rev-vdW-DF2 gives the band of the O-H stretch of hydrogen-bonded OH bonded to Si (one mode per cell) at the reacting site after the step O-HfCl3* + H2O2 → O-HfCl2(OOH)* + HCl (earlier: HfCl4 binds at O-H and loses Cl as HCl) on α-cristobalite SiO2(101) surface with 4.9 single silanol groups per nm² (supercell cross-section 1.6 nm²) (remark: the product may have lower forms) a mean bond distance of the stretching bonds of 0.987 Å.

r2SCAN+rVV10 gives the band of the symmetric C-H stretch of CH3 bonded to three Ru (one mode per cell) at the reacting site before the step Me* → CH2* + H* (earlier: Me is adsorbed alone) on pristine Ru(0001) slab (supercell cross-section 1.0 nm²) a mean bond distance of the stretching bonds of 1.116 Å and a bond-parallel Cartesian force constant k∥ between the two bonded atoms of 24.8 eV/Å².

r2SCAN+rVV10 predicts that the band of the Si-Cl stretch of Cl bonded to Si (mixed with the motion of the slab's own bonds; one mode per cell) at the reacting site before the step Cl* + H* → HCl(g) (at an adatom and the nearest rest atom (Si-Cl and Ge-H)) on otherwise clean Si(111)-2×2 with adatoms (supercell cross-section 1.5 nm²) has a mean bond distance of the stretching bonds of 2.071 Å and a bond-parallel Cartesian force constant k∥ between the two bonded atoms of 13.7 eV/Å².

PBEsol predicts that the band of the Ga-O stretch of O bonded to Ga and Hf (mixed with the Hf-O stretch of O bonded to Ga and Hf; one mode per cell) at the reacting site after the step O-H* + HfCl4 → O-HfCl3* + HCl on amorphous InGaZnO4 with 6.9 OH/nm² (supercell cross-section 1.2 nm²) (remark: one small patch, and a learned potential made the glass; the product may have lower forms) has a mean bond distance of the stretching bonds of 1.837 Å.